Calculated properties

- Al (Fm-3m), Ir diffusion by exchange with a vacancy, on Al's site, paired with a vacancy of Al: r2SCAN magnetic moment of Ir (in the lowest state) 0 μB, relaxation volume (in the lowest state) -12.0 Å³, shortest Ir-Al distance (in the lowest state) 2.66 Å
- Ti2AlC (P63/mmc), interstitial Ir: r2SCAN magnetic moment of Ir 0 μB, relaxation volume 9.3 Å³, shortest Ir-Al distance 2.34 Å, shortest Ir-Ti distance 2.62 Å
- TiSi2 (Cmcm), Ir hopping between interstitial positions, axes a < c < b: r2SCAN magnetic moment of Ir (at the transition state) 0 μB, relaxation volume (at the transition state) 26.7 Å³, shortest Ir-Si distance (at the transition state) 2.27 Å, shortest Ir-Ti distance (at the transition state) 2.69 Å